Simulation summary

compound	space group	system	theory	ΔE vs. the undeformed cell [meV atom⁻¹]	mean in-plane normal stress in the tension-positive convention [GPa]
Li3TaO4	C2/m	+1% biaxial strain in the (001) plane	r²SCAN	1.278	2.143